Simulation summary

According to r2SCAN+rVV10, AcSbBr$_6$ (C2/m) has an effective mass of holes at an angle of 4° to [10−1] of 0.50 m_e, an effective mass of holes at an angle of 3° to [101] of 0.82 m_e and a hole effective mass along the b axis of 3.5 m_e.
According to r2SCAN+rVV10, AlBS3 (Cmc21) has an Al 3p electron count per atom (filled states) of 1.7, a B 2p electron count per atom (filled states) of 2.3, a S 3p electron count per atom (filled states) of 4.5 and an occupied S 3p band center relative to the valence band maximum of -3.01 eV.
At the r2SCAN level, HfY$_3$N$_4$ (Cmmm) shows an elastic stiffness constant C$_{44}$ of 143 GPa, an elastic stiffness constant C$_{55}$ of 154 GPa and an elastic stiffness constant C$_{66}$ of 144 GPa.
At the r2SCAN+rVV10 level, Bi$_2$RbCs$_2$Cl$_9$ (P321) shows a magnitude of C$_Q$(Rb) of 1.59 MHz, a highest-frequency Rb NQR line of 0.796 MHz, a main component V$_{zz}$ of the EFG tensor at Bi of -4.27 ×10²¹ V/m², a η of the EFG at Bi of 0.00, a magnitude of C$_Q$(Bi) of 43.5 MHz and a highest-frequency Bi NQR line of 7.26 MHz.
At the r2SCAN level, Al$_6$Rh$_5$ (Immm) shows a rigidity modulus of 98.8 GPa, a Young's modulus of elasticity of 252 GPa, a ν of 0.27, a mass per unit volume of 7.25 g/cc, a bulk modulus B of 185 GPa and a universal anisotropy factor A$_U$ of 0.09.
According to r2SCAN, Sn$_3$MgBa$_3$ (C2/m) has a Ba 5p electron count per atom (filled states) of 6.0, an occupied Ba 5p band centre relative to E$_F$ of -14.37 eV, a Sn 5s electron count per atom (filled states) of 1.7, an occupied Sn 5s band centre relative to E$_F$ of -7.25 eV, a Sn 5p electron count per atom (filled states) of 3.8 and an occupied Sn 5p band centre relative to E$_F$ of -1.89 eV.
According to r2SCAN, Ga$_2$PdMgCa (Imm2) has a rigidity modulus of 20.4 GPa, a Young's modulus of elasticity of 55.6 GPa, a ν of 0.36, a mass per unit volume of 5.10 g/cc, a bulk modulus B of 65.4 GPa and a universal anisotropy factor A$_U$ of 0.74.
At the r2SCAN level, Sn$_{13}$Rh$_4$Pr$_3$ (Pm-3n) shows a Pr 5d electron count per atom (filled states) of 2.3, an occupied Pr 5d band centre relative to E$_F$ of -2.81 eV, a Rh 4d electron count per atom (filled states) of 8.5, an occupied Rh 4d band centre relative to E$_F$ of -2.94 eV, a Sn 5s electron count per atom (filled states) of 1.5 and an occupied Sn 5s band centre relative to E$_F$ of -7.37 eV.
At the r2SCAN level, CoFe$_2$ (C2/m) shows a N_3d(E$_F$) of Fe in states/(eV·Fe atom) of 0.28 and a N_3d(E$_F$) of Co in states/(eV·Co atom) of 0.22.
According to r2SCAN+rVV10, SnSr$_2$SbP (P2$_1$/m) has an average volume per atom of 33.1 Å3/atom.
According to r2SCAN+rVV10, UBa$_2$LiTe$_5$ (Cmc2$_1$) has a cohesive energy of the solid of 4.16 eV per atom, a mass per unit volume of 6.05 g/cc and an energy of formation including the spin-orbit interaction of -1.434 eV per atom.
At the r2SCAN level, Cu$_4$Ni$_{15}$Fe (P4/mmm) shows a D(E$_F$) of 0.73 per eV per atom.
According to r2SCAN, Cs$_2$Ge$_4$O$_7$ (P-3m1) has a main component V$_{zz}$ of the EFG tensor at Cs of 3.26 ×10²¹ V/m², a η of the EFG at Cs of 0.00, a magnitude of C$_Q$(Cs) of 0.270 MHz and a highest-frequency Cs NQR line of 0.058 MHz.
According to r2SCAN, ZnPdSc (P-62m) has a Sc 3d electron count per atom (filled states) of 1.9, an occupied Sc 3d band centre relative to E$_F$ of -2.14 eV, a Pd 4d electron count per atom (filled states) of 9.4, an occupied Pd 4d band centre relative to E$_F$ of -3.65 eV, a Zn 3d electron count per atom (filled states) of 10 and an occupied Zn 3d band centre relative to E$_F$ of -7.32 eV.
According to r2SCAN, Ni12GeSb3 (P4/mmm) has a C$_{abs}$/V of a small sphere in water (400–700 nm) of 20 μm²/μm³ and a C$_{abs}$/V of a small sphere in water (700–1350 nm) of 3.0 μm²/μm³.
According to r2SCAN, LaSeO$_3$F (P2$_1$/c) has a main component V$_{zz}$ of the EFG tensor at F of 2.02 ×10²¹ V/m² and a η of the EFG at F of 0.39.